Computed values

Compound, Case, Functional, Remark, Result
m-hafnium dioxide, "gold at the hafnium position (Au(Hf)), overall spin moment 1 μB when the defect charge is -2, 0 μB when it is -3", HISS, "it has rearranged away from the named sites; the carrier changes its orbital on the way; one vibration describes it poorly; the host also self-traps holes; such barriers missed their lab check, and real ones can be far lower", "Marcus hole-capture barrier, q = -3 0.64 eV"
a (001) superlattice of rutile TiO2 and GeO2, "3 and 1 cation planes in turn, stress-free, space group Amm2, the ideal rutile cell's axes a ≤ b", LDA, not checked against measurements; undoped rutile TiO2 comes out much too soft, average Ti polar off-centering along a 0.065 angstrom; site-averaged Ti polar displacement δ_b 0.065 angstrom; mean Ti polar displacement along the c axis 0.000 angstrom